{"compound": "Co1 Cr8", "space_group": "#139", "method": "MACE-MPA-0 (machine-learned potential)", "isotropic shear modulus μ (Hill approximation) [GPa]": 108.4, "VRH Young's modulus [GPa]": 270.0, "elastic constant C11 [GPa]": 338.3, "elastic constant C12 [GPa]": 93.03, "elastic constant C13 [GPa]": 97.11, "elastic constant C33 [GPa]": 341.1}